Calculated properties

| Compound | Space group | System | Theory | Remark | Seebeck coefficient (1e+18 cm⁻³ doping, 600 K) [uV/K] | Seebeck coefficient (1e+19 cm⁻³ doping, 600 K) [uV/K] | Seebeck coefficient (1e+20 cm⁻³ doping, 600 K) [uV/K] | Seebeck coefficient (1e+21 cm⁻³ doping, 600 K) [uV/K] |
|---|---|---|---|---|---|---|---|---|
| Rb2CuCl3 | Pnma | holes | HSE06 + SOC | The holes are so heavy that they may hop rather than move in bands, which the calculation assumes | 814 | 615 | 417 | 219 |
| tetragonal double perovskite Ba₂HoTaO₆ | - | p-type carriers | r2SCAN + SOC | - | 841 | 643 | 444 | 247 |